{"compound": "non-crystalline In–Ga–Zn oxide with [In]:[Ga]:[Zn] = 10:1:1", "system": "O atom (bonded to 3 In at 2.03 to 2.16 Å), defect-free, quenched sample 2", "method": "r2SCAN with semicore states", "remark": "such values missed their lab check; a learned potential made the glass", "¹⁷O QCC (C_Q) [MHz]": 5.11}
{"compound": "isolated neutral B–Bi atom pair", "system": "lowest electronic state found, classical scattering by the repulsive part of the potential, by centre-of-mass energy", "method": "scalar-relativistic PBE0", "remark": "not checked against measurements", "momentum-transport cross section for collisions at 100 eV [Å²]": 2.93, "momentum-transport cross section for collisions at 300 eV [Å²]": 1.68, "momentum-transport cross section for collisions at 1000 eV [Å²]": 0.813, "momentum-transport cross section for collisions at 3000 eV [Å²]": 0.366}